Calculated properties

Ru in P63/mmc, Cu-C pair (Cu on Ru's site and interstitial C), 96-site supercell by PBEsol on rescaled r²SCAN geometries (remark: not checked against measurements; only an order of magnitude, with no vibrational entropy) => log₁₀ K<sub>pair</sub> at 100 °C (dilute-limit equilibrium ratio of pair concentration to the product of isolated-solute concentrations, all per host atom) 3.4, log₁₀ K<sub>pair</sub> at 400 °C (dilute-limit equilibrium ratio of pair concentration to the product of isolated-solute concentrations, all per host atom) 2.4